{"formula": "Ag2Ba3Zn9", "sg": "Immm, No. 71", "xc": "DFT (r2SCAN)", "smallest zinc–zinc separation d_min [angstrom]": 2.56, "closest Ag–Zn contact distance [angstrom]": 2.60, "closest Ba–Zn contact distance [angstrom]": 3.36}